Within r²SCAN, PbTi$_3$O$_7$ (space group P2$_1$/m) is found to have a directionally averaged linear thermal expansion coefficient α$_L$ at 1000 K of 10.9 ppm/°C and a directionally averaged linear thermal expansion coefficient α$_L$ at 1300 K of 11.0 ppm/°C.